DFT results

With PET-MAD-S 1.6 (machine-learned potential), we obtain for AlSbP2Br2 [P2/m] a shear modulus (Hill average) of 23.94 GPa and a Young's modulus (Hill average) of 60.30 GPa.

Calculations on GaAlPSb [Pmm2] with GGA-PBEsol yield a formation energy of -0.23 eV/atom.

With revPBE+D3(BJ), we obtain for NaInO2 [R-3m, No. 166] (-1% [11-20] uniaxial strain) an electron effective mass of 0.30 m_e.

With TPSS, we obtain for Hf4ZrCN4 [R3m, No. 160] a density of states within about 0.2 eV of the Fermi level of 0.309 states/eV per atom.

Calculations on PtSnO2 [R-3m, No. 166] with PET-MAD-S 1.6 (machine-learned potential) yield a lowest optical phonon at the zone centre (negative if imaginary) of 90.50 cm⁻¹.

With PET-OMAD-S (machine-learned potential), we obtain for SiC [P-6m2, No. 187] an energy relative to the R3m structure of 1299 meV/atom.

In experiments on Al0.5In0.5P (alloy, F-43m), the smallest direct gap is 2.61 eV (film, 6e+17 carriers per cm³, p-type cladding layer in laser structure, photoreflectance). With GW (G₀W₀@PBE), we obtain for InAlP2 [P-4m2, No. 115] (ε_biax = +0.5% in the (001) plane) a calculated smallest direct gap of 2.261 eV.

Calculations on EuPt2S2Se [P41212, No. 92] with PBE+U yield a volume of 27.1 Å³/atom.